Calculated properties

* Sc2HfRh3 (Cmmm, #65): r2SCAN meta-GGA ħω_p (intraband, unscreened) 5.31 eV, minimum unscreened plasma energy over polarizations 5.04 eV, lowest plasmon energy ħω_pl 12.00 eV, −ε′/ε″ (633 nm) 0.28, solar absorptivity of the opaque material 45 %, luminous transmittance of a 10 nm thick film 45 %